Calculated properties

- thermal ALD process for Mo5Si3 with MoOCl4 as the first precursor and SiH3Cl as the second reactant on Si-terminated Mo5Si3(110), doses: 10 Pa for 2 s then 100 Pa for 10 s, with 5 s purges: a mean-field microkinetic model on RPBE//rev-vdW-DF2 (worse than guessing on published processes) (remark: this model missed its lab check; saturation is unsure, as dense layers rebuild the surface; no growth of Mo5Si3, with solid SiO2 favoured; that may be false, as this functional puts deposition too far uphill; not yet steady) net Mo atom uptake per ALD cycle at 200 °C 0.00 atoms/nm², net Si atom uptake per ALD cycle at 200 °C 0.00 atoms/nm²
- thermal ALD of Mo on Mo(110) from MoCp2Cl2, then NH3, then H2, doses: 10 Pa for 2 s then 100 Pa for 10 s then 100 Pa for 10 s, with 5 s purges: a mean-field microkinetic model on RPBE//rev-vdW-DF2 (worse than guessing on published processes) (remark: this model missed its lab check; the precursor already loosens a ligand as it lands; the model has no sink for the precursor's carbon, so any that stays limits growth; no growth of Mo, with solid C favoured; that may be false, as this functional puts deposition too far uphill) net Mo atom uptake per ALD cycle at 100 °C 0.00 atoms/nm², net Mo atom uptake per ALD cycle at 200 °C 0.00 atoms/nm², net Mo atom uptake per ALD cycle at 300 °C 0.00 atoms/nm², net Mo atom uptake per ALD cycle at 400 °C 0.049 atoms/nm²
- thermal atomic layer deposition of MoSi2 on the Si-terminated (10-11) surface of hexagonal MoSi2 using MoCl4 followed by SiH3Cl, doses: 10 Pa for 2 s then 100 Pa for 10 s, with 5 s purges: a mean-field microkinetic model on RPBE//rev-vdW-DF2 (worse than guessing on published processes) (remark: this model missed its lab check; some by-products' volatility is assumed; saturation is unsure, as dense layers rebuild the surface; no growth of MoSi2; that may be false, as this functional puts deposition too far uphill) net Mo atom uptake per ALD cycle at 100 °C 0.00 atoms/nm², net Si atom uptake per ALD cycle at 100 °C 0.00 atoms/nm², net Mo atom uptake per ALD cycle at 200 °C 0.030 atoms/nm², net Si atom uptake per ALD cycle at 200 °C 0.010 atoms/nm²